Simulation summary

| Compound | Space group | Case | Functional | Remark | Result |
|---|---|---|---|---|---|
| CoPdNi3 | Cm | (010) surface, 6.4 Å film | GGA-PBEsol | - | density of states within about 0.2 eV of the Fermi level 1.407 states/eV per atom; spin polarisation near the Fermi level -75.94 %; largest spin moment on one atom 2.025 μB |
| Ni₂Co₅ | - | film with its surfaces parallel to the (001) planes, about 11 Å thick ({210} on the underlying cubic axes) | AM05 | - | density of states within about 0.2 eV of the Fermi level 1.097 states/eV per atom; spin polarisation near the Fermi level -69.64 %; largest spin moment on one atom 1.966 μB |
| TiZrAs₂(112̄0) | R3m | 5.5 Å film | MS-B86bl | - | density of states within about 0.2 eV of the Fermi level 0.596 states/eV per atom |
| Ru3CuAl6 | Amm2 | (010) surface, 6.5 Å film | HSE06 hybrid DFT | - | density of states within about 0.2 eV of the Fermi level 0.310 states/eV per atom |
| Au₄Sc(0 0 1) | I4/m | 8.1 Å film | optB86b-vdW | - | density of states within about 0.2 eV of the Fermi level 0.534 states/eV per atom |
| Al₃NiSc₃Si₂(101̄0) | P6̄2m | 11.3 Å film | r2SCAN meta-GGA | - | density of states within about 0.2 eV of the Fermi level 0.311 states/eV per atom |
| Hf₂S₃(0 1 0) | C2/m | 5.3 Å film | HSE06 hybrid DFT | - | density of states within about 0.2 eV of the Fermi level 0.212 states/eV per atom |
| Ta₈Ti(1 1 0) | I4/mmm | 13.9 Å film | r2SCAN meta-GGA | - | density of states within about 0.2 eV of the Fermi level 1.327 states/eV per atom |
| Pt3Sn2 | Pnma | (001) surface, 8.8 Å film | GGA-PBEsol | doubtful | density of states within about 0.2 eV of the Fermi level 0.592 states/eV per atom |
| Mn2Pd6Ag | C2/m | (100) surface, 16.4 Å film | r2SCAN meta-GGA | not the ground state | density of states within about 0.2 eV of the Fermi level 0.533 states/eV per atom; spin polarisation near the Fermi level -20.04 %; largest spin moment on one atom 4.394 μB |
| Ag₂FeLa₅ | - | film with its surfaces parallel to the (010) planes, about 12 Å thick (on the ordered crystal's own axes), with Y for the outermost La | GGA-PBEsol | - | density of states within about 0.2 eV of the Fermi level 1.074 states/eV per atom |
| RhLa₂As₂(112̄0) | P6₃/mmc | 8.5 Å film | HSE06 hybrid DFT | - | density of states within about 0.2 eV of the Fermi level 0.507 states/eV per atom |